DFT results

Hg2PoTe (P4/mmm), uniaxial strain ∥ [110]: +3%, transverse dimensions constant by r2SCAN+SOC (remark: doubtful) => ΔE vs. the undeformed cell 5.798 meV/atom
chalcopyrite CuGaS2 (I-42d), uniaxial strain ∥ [110]: -3%, transverse dimensions constant by r²SCAN (remark: doubtful: two programs disagree under PBEsol) => ΔE vs. the undeformed cell 8.259 meV/atom
MnCo3 (P63/mmc), biaxially strained by +2% in the (0001) plane by r²SCAN (remark: doubtful) => ΔE vs. the undeformed cell 11.55 meV/atom, mean in-plane normal stress in the tension-positive convention 7.833 GPa
TiSeS4 (P2/m), -1.2% biaxial strain in the (100) plane by DFT-LDA (remark: doubtful: it relaxed to a cell whose proportions differ from the given one's by over 8%) => ΔE vs. the undeformed cell 2.922 meV/atom, mean in-plane normal stress in the tension-positive convention -2.113 GPa